DFT results

An O atom (bonded to 3 In and 1 Zn; 3.99 Å from the defect) at an O vacancy holding one H (charge +1; as H on metal; the missing O was bonded to 3 Ga and 1 Zn; nearest metals Ga at 2.1 Å, Zn at 2.2 Å, Ga at 2.4 Å, Ga at 2.5 Å and Ga at 3.1 Å) in amorphous InGaZnO4 of low density (5.53 g/cm³) was studied in HSE06 on r2SCAN geometries (remark: such values missed their lab check; a learned potential made the glass; the structure isn't a minimum in HSE06), where its quadrupole coupling C_Q of ¹⁷O equals -2.86 MHz.
Within ωB97X-D3(BJ), the gas-phase ligand-exchange TS for SiH<sub>3</sub>N(CH<sub>3</sub>)<sub>2</sub> + SiH<sub>2</sub>I<sub>2</sub> → SiH<sub>3</sub>I + SiH<sub>2</sub>IN(CH<sub>3</sub>)<sub>2</sub> (singlet-state reaction) is found to have a magnitude of the imaginary frequency of 251 cm-1 and a total Hirshfeld charge on the first reactant's atoms of 0.16 e.
Within PBE0-D3(BJ)//ωB97X-D3(BJ), the Mo(OH) + F channel of gas-phase MoF(OH) dissociation (remark: not checked against measurements) is found to have a bond dissociation energy at 0 K of 5.27 eV.
CrB-type vanadium monoboride (Cmcm, no. 63) (r2SCAN-relaxed structure, c < a < b) was studied in GGA-PBEsol, where its product ρλ of resistivity and mean free path (constant mean free path, along a) equals 17.3 ×10⁻¹⁶ Ω m², its product ρλ of resistivity and mean free path (constant mean free path, along b) equals 11.4 ×10⁻¹⁶ Ω m², its product ρλ of resistivity and mean free path (constant mean free path, along c) equals 11.4 ×10⁻¹⁶ Ω m² and its product ρλ of resistivity and mean free path (constant mean free path, from the conductivity's mean over directions) equals 12.9 ×10⁻¹⁶ Ω m².
the reaction TiHF3* → TiF3* + H* on Al-terminated γ-TiAl(110) was studied in harmonic transition-state theory on r2SCAN+rVV10//rev-vdW-DF2 (remark: the same calculation in rev-vdW-DF2 missed its lab check on barriers; the saddle is mainly another motion than the bond's breaking; the slab's lower magnetic state isn't used), where its log10 of the forward rate constant in s⁻¹ (200 °C) equals 7.3, its log10 of the forward rate constant in s⁻¹ (300 °C) equals 8.4 and its log10 of the forward rate constant in s⁻¹ (400 °C) equals 9.1.
a Si vacancy with added 4 H near the interface of SiO2 on Si(001) (model 3) (3.4 angstroms inside the silicon from interface 1) was studied in HSE (remark: one site in one model), where its net spin moment (charge state 0) equals 0.00 μB.
Within r2SCAN+rVV10, an isolated Cu adatom on Co(0001) covered with 0.25 ML of C (remark: this method missed its lab check on metal adatoms; the added element's arrangement is assumed) is found to have an adsorption energy from the free atom (negative if bound) of -4.140 eV.
The reaction O-SiH(NMe2)2* → O-SiH2(NMe2)* + MeN=CH2 (β-hydride elimination; following O-H* + SiH(NMe2)3 → O-SiH(NMe2)2* + HNMe2; the grafted Si is bonded to one O of the surface) on amorphous SiO<sub>2</sub> with 4.1 OH/nm² (periodic surface cell, 1.45 nm²) was studied in ωB97M-V//r2SCAN+rVV10 (remark: not checked against measurements; one patch of a glass that a learned potential made), where its activation barrier equals 3.16 eV and its reverse barrier (from the adsorbed products) equals 1.63 eV.
Within r2SCAN+rVV10 + harmonic transition-state theory on rescaled r2SCAN geometries and vibrations, boron interstitial migration in scandium trialuminide (Pm-3m, no. 221) (B<sub>2</sub>H<sub>6</sub>/H<sub>2</sub> atmosphere at 1 bar per gas, treated as a dilute solid solution with no compound precipitation) (remark: not checked against measurements) is found to have a log10 of the permeability in atoms/(m s) (100 °C) of -14.3 and a log10 of the permeability in atoms/(m s) (400 °C) of 4.5.
The reaction H2O(g) → O(surface) + H2(g) on initially unpassivated ruthenium (0001) surface with oxygen adsorbed to an areal density of 7.9 atoms/nm² (0.76 nm^2 surface supercell) was studied in rev-vdW-DF2//r2SCAN+rVV10 (remark: r2SCAN+rVV10 missed its lab check), where its mean reaction energy (from zero up to this coverage) equals -0.39 eV.
Within r2SCAN+rVV10, an unsupported (-101) nanosheet comprising 8 cationic layers of m-ZrO<sub>2</sub> (P21/c) (surface peroxide formed by adding 3 O to each face of the 35 Å² cell) (remark: not checked against measurements) is found to have a mean bond length in cation layer 1 (counted from the surface, mean of both faces) of 2.157 Å, a mean bond length in cation layer 2 (counted from the surface, mean of both faces) of 2.153 Å, a mean bond length in cation layer 3 (counted from the surface, mean of both faces) of 2.142 Å and a mean bond length in cation layer 4 (counted from the surface, mean of both faces) of 2.143 Å.
The reaction Mg* + 2 Hhfac(g) → Mg vacancy holding 2 H + Mg(hfac)2(g) at a top Mg atom (originally bonded to 5 O) on clean (100) surface of MgO (1.41 nm^2 surface supercell) was studied in rev-vdW-DF2//r2SCAN+rVV10 (remark: r2SCAN+rVV10 missed its lab check on which materials etch), where its overall reaction energy per atom removed equals -0.33 eV.
Within scalar-relativistic Hartree-Fock, the Ca + Pb system (two neutral atoms in free space) (lowest-energy state found, zero impact parameter, as a function of c.m. collision energy) (remark: not checked against measurements; lacks spin-orbit coupling, which matters here) is found to have a distance of closest approach (at 1 eV) of 2.407 Å, a distance of closest approach (at 3 eV) of 2.215 Å, a distance of closest approach (at 10 eV) of 1.880 Å, a distance of closest approach (at 30 eV) of 1.535 Å and a distance of closest approach (at 100 eV) of 1.184 Å.
Within B3LYP-D4/C-PCM, the first transition state in the aqueous cleavage of the Si-H bond of Si(OSiH3)3-H (a cluster model of silicon's native oxide) by water (helped by H3PO4) (3 further explicit waters, etchant at 1 mol/L, associative path; at this point: Si-O forms) is found to have a Si-H distance (bond to the leaving group) of 1.460 Å, a magnitude of the imaginary frequency of 67 cm-1, a Si-O distance (forming bond) of 2.240 Å and an angle between the forming bond and the bond to the leaving group of 78 degrees.
Pt on Sn's site in rutile SnO2 (P42/mnm) (neutral, 1e20 defects/cm³) was studied in HSE06 (partly with r2SCAN force constants) + T-matrix and Boltzmann transport (remark: the same calculation in r2SCAN missed its lab check), where its mean phonon-defect scattering rate (1.5 THz) equals 0.48 ns⁻¹, its mean phonon-defect scattering rate (2 THz) equals 1.4 ns⁻¹, its mean phonon-defect scattering rate (3 THz) equals 8.5 ns⁻¹, its mean phonon-defect scattering rate (4 THz) equals 29 ns⁻¹, its mean phonon-defect scattering rate (6 THz) equals 26 ns⁻¹ and its mean phonon-defect scattering rate (8 THz) equals 60 ns⁻¹.
Within ωB97M-V/SMD//B3LYP-D4, the conversion of H<sub>2</sub>O<sub>2</sub> and GeH<sub>2</sub>(OH)(SiH<sub>3</sub>) to H<sub>2</sub>O and GeH<sub>2</sub>(OOH)(SiH<sub>3</sub>) in an aqueous medium (1 M undissociated species in pure water, implicit solvent only) (remark: checked against only a few measurements) is found to have a Gibbs energy of reaction at 25 °C of 5.9 kJ/mol and an electronic energy of reaction of -5.8 kJ/mol.
Within r²SCAN, an O atom (bonded to 2 In and 2 Zn; 3.17 Å from the defect) at an O vacancy holding two H (charge 0; as two H on metals; the missing O was bonded to 1 In, 1 Ga and 2 Zn; nearest metals In at 1.9 Å, Zn at 2.4 Å, Zn at 2.4 Å, Ga at 2.7 Å and Zn at 3.4 Å) in In-Ga-Zn oxide (amorphous, 1:1:2 metal atomic ratio) (remark: not checked against measurements; a learned potential made the glass; includes a lasting rearrangement of the glass; with the core hole its sign may differ) is found to have an initial-state O 1s binding-energy shift (relative to its element's mean in the defect-free film) of 0.45 eV and an initial-state O 1s binding-energy shift (relative to the same atom without the defect) of 0.00 eV.
A neutral Sc atom on Ga's site in clean (10-10) face of GaN (periodic surface cell, 1.32 nm²) was studied in r2SCAN+rVV10 (remark: this method missed its lab check), where its segregation energy from the sixth atomic layer to the top atomic layer (negative if favourable) equals -0.59 eV, its segregation energy from the sixth atomic layer to the second atomic layer (negative if favourable) equals -0.17 eV, its segregation energy from the sixth atomic layer to the third atomic layer (negative if favourable) equals -0.08 eV and its segregation energy from the sixth atomic layer to the fourth atomic layer (negative if favourable) equals 0.01 eV.
Within ωB97M-V//ωB97X-D3(BJ), gaseous GeBrI (name: bromoiodogermylene) is found to have a change in the cation's energy on relaxing from the neutral's geometry of -0.23 eV and a change in the anion's energy on relaxing from the neutral's geometry of -0.26 eV.
Within a mean-field microkinetic model on optB88-vdW//rev-vdW-DF2 (worse than guessing on published processes), thermal ALD of MoSi2 on Si-terminated tetragonal MoSi2(112) from Mo(C6H6)2, then SiHCl3, then H2 (doses: 10 Pa for 2 s then 100 Pa for 10 s then 100 Pa for 10 s, with 5 s purges) (remark: this model missed its lab check; the model has no sink for the precursor's carbon, so any that stays limits growth; some by-products' volatility is assumed; no growth of MoSi2, with solid SiC favoured; that may be false, as this functional puts deposition too far uphill) is found to have a net Mo growth per cycle (300 °C) of 0.00 atoms/nm² and a net Si growth per cycle (300 °C) of 0.00 atoms/nm².
Within r2SCAN-D4/SMD//B3LYP-D4 with no outer waters and a literature proton hydration energy, the aqueous deprotonation reaction [Co(C<sub>2</sub>H<sub>4</sub>NO<sub>2</sub>)(H<sub>2</sub>O)<sub>4</sub>]⁺ → [Co(C<sub>2</sub>H<sub>4</sub>NO<sub>2</sub>)(OH)(H<sub>2</sub>O)<sub>3</sub>] + H⁺ (ligand, in any protonation state: glycinate) (remark: the same calculation in ωB97M-V/SMD missed its lab check; the method's mean absolute error on like measurements is 4.0 log units) is found to have a pKa at 25 °C of 11.0.
Within B2GP-PLYP-D3(BJ)//ωB97X-D3(BJ), the gas-phase dissociative ionization e⁻ + Mo(CO)4(SMe2) → Mo(CO)3(SMe2) + CO⁺ + 2 e⁻ (remark: not checked against measurements) is found to have a thermochemical threshold energy at 0 K of 15.75 eV.
the Ni + Xe system (two neutral atoms in free space) (lowest state identified, spin-unrestricted SCF) was studied in scalar-relativistic r2SCAN, where its net number of unpaired spins (2.6 Å apart) equals 2 and its net number of unpaired spins (2.8 Å apart) equals 2.
A sulfur-vacancy complex (S<sub>Si</sub>–V<sub>Si</sub>) in silicon-I (charge +1, spin 1/2, about Cs symmetry, nucleus: Si with 4 Si at 2.35 to 2.36 Å, 3.81 Å from the atom with the most spin) was studied in r2SCAN on HSE06 geometries, where its net spin on the atom (in its Voronoi cell) equals 0.037 electrons.